H-terminated Si(001)-(2×1) under +3.0% in-plane strain, neutral Bi atom on Si's site, surface cell area 2.51 nm²; rev-vdW-DF2//r2SCAN+rVV10 (remark: r2SCAN+rVV10 missed its lab check); ΔE_seg (L9 → L6), <0 favourable: -0.02 eV; segregation energy from the ninth atomic layer to the top atomic layer, with that site's H released to the gas as ½ H2, negative if favourable: -1.46 eV